rubidium metavanadate in Pbcm, No. 57 by r2SCAN+rVV10 → D_calc 3.68 g cm⁻³, cohesion energy 5.44 eV/atom
MnCu3 in P63/mmc by r2SCAN → D_calc 8.38 g cm⁻³, decomposition energy ΔEd (compound minus competing phases) 77 meV per atom, cohesion energy 3.69 eV/atom, electronic density of states at the Fermi level N(EF) 0.28 per eV per atom